Lu replacing Cd (Lu_Cd) in chalcopyrite CdGeAs₂ (1 in every 8 substituted) was studied in MS0 (remark: doubtful: it includes the strain energy of another functional's geometry), where its substitution energy equals -0.63 eV.